Computed values

Q: What does ωB97M-V//PBE0-D3(BJ) give for the gas-phase reaction LaCl3 + NH3 → LaCl2(NH2) + HCl (remark: not checked against measurements)?
A: The ΔrH(298 K) is 117.4 kJ mol⁻¹, the Δ_rG (298 K, 1 bar) is 116 kJ mol⁻¹, the Δ_rG (500 K, 1 bar) is 114 kJ mol⁻¹ and the Δ_rG (700 K, 1 bar) is 112 kJ mol⁻¹.